Computed values

formula  space group  case  method  result
PdPtSeBr$_{2}$  No. 8  temperature: 300, bands: hse06, carriers: electrons, doping: 19  phonons at Γ and the response to a field (r2SCAN+rVV10)  static dielectric constant used in AMSET 10.6; polar phonon effective energy ħω_eff 10 meV
antiperovskite Sc3InC  Pm-3m  -  r2SCAN, from the Fermi surface  direction-averaged plasma frequency 0.73 eV
Zn$_{2}$Al$_{3}$Sb$_{3}$Se$_{2}$  No. 5  -  HSE06  heat of formation -0.49 eV per atom
ThIrSi  P63/mmc  -  r2SCAN  heat of formation -1.08 eV per atom